First-principles data

gaseous Zr(MeCp), name: (methylcyclopentadienyl)zirconium by G0W0@ωB97X-D3(BJ)//ωB97X-D3(BJ) (remark: not checked against measurements; a ground state's spin is unsure) → binding energy of occupied level 7, counted from the highest, with levels of like energy grouped 12.6 eV, binding energy of occupied level 8, counted from the highest, with levels of like energy grouped 12.6 eV, binding energy of occupied level 9, counted from the highest, with levels of like energy grouped 13.3 eV, binding energy of occupied level 10, counted from the highest, with levels of like energy grouped 13.5 eV, binding energy of occupied level 11, counted from the highest, with levels of like energy grouped 14.5 eV, binding energy of occupied level 12, counted from the highest, with levels of like energy grouped 14.5 eV
bare ruthenium (0001) substrate, band of the symmetric stretch of H bonded to Ru and Si (mixed with the antisymmetric stretch of H bonded to Ru and Si; 2 modes per cell) at the reacting site before the step Cl* + SiH3* → SiH3Cl (earlier: SiH3Cl dissociates at its bond to Cl), in-plane cell area of 1.0 nm² by r2SCAN+rVV10 (remark: such values missed their lab check in r2SCAN+rVV10) → ν̃_harm of the band's lowest-wavenumber component 1771 cm-1, ν̃_harm of the band's highest-wavenumber component 1789 cm-1
Cl diffusion along the Σ3 (110) twist grain boundary in bcc Mo by DFT-PBEsol (remark: the same calculation in r2SCAN missed its lab check) → relative energy of substitutional Cl, referenced to the most stable Cl state there 0.00 eV, energy of the Cl–vacancy complex on Mo sites above the most stable Cl configuration there 1.62 eV, energy of interstitial or interstitialcy Cl above the most favourable Cl configuration there 1.39 eV
pre-reactive complex for gas-phase ligand exchange between CuI and Al(CH₃)₂Cl to form CuCl and Al(CH₃)₂I, spin singlet by PW6B95-D3(BJ)//ωB97X-D3(BJ) (remark: not checked against measurements) → H_rel (298 K, separated reactants as zero) -122.6 kJ/mol